First-principles data

Q: What does PET-OMAD-S (machine-learned potential) give for SnHgCu2Se3Te in Cm (-1% (010) biaxial strain) (remark: without LO-TO splitting)?
A: The highest zone-center phonon is 218 cm-1.

Q: What does r²SCAN give for HfLa2MgO6 in R-3 (cell parameters taken from MgLa2GeO6) (remark: without LO-TO splitting)?
A: The highest zone-center phonon is 828 cm-1.

Q: What does SG4 give for SnPb3S4 in R-3m (remark: without LO-TO splitting)?
A: The highest zone-center phonon is 234 cm-1.

Task: estimate the PBEsol result for Sc2SbTe in P4/mmm (remark: without LO-TO splitting).
Answer: highest zone-center phonon 223 cm-1